According to rSCAN, orthorhombic CsNaK<sub>2</sub>Cl<sub>4</sub> (Amm2) (remark: doubtful: it includes the strain energy of another functional's geometry) has a mixing energy relative to CsKCl<sub>2</sub> and NaKCl<sub>2</sub> in the Cmcm structure of 40.50 meV/atom.